Calculated properties

At the r2SCAN meta-GGA level, Zr<sub>Hf</sub> in Hf<sub>2</sub>IrNi<sub>3</sub>Si<sub>4</sub> (space group P-4m2) (1/8 substitution) shows a DOS near E<sub>F</sub> (about ±0.4 eV) of 0.317 states/eV per atom.
At the DFT-LDA level, Sb substituting for Sn (site 3 of 5) in Si6GeSn5 (space group Cm) (1 in 15) shows a DOS near E<sub>F</sub> (about ±0.4 eV) of 0.169 states/eV per atom.